Computed values

We ran r2SCAN + SOC on MgSb in #61 and found that its valence spin splitting is 0.00 meV, its valence spin splitting coefficient α is 0.00 eV Å, its conduction spin splitting is 0.00 meV and its conduction spin splitting coefficient α is 0.00 eV Å.
We ran r2SCAN + SOC on MgP2O6 in #15 and found that its valence spin splitting is 0.00 meV, its valence spin splitting coefficient α is 0.00 eV Å, its conduction spin splitting is 0.00 meV and its conduction spin splitting coefficient α is 0.00 eV Å.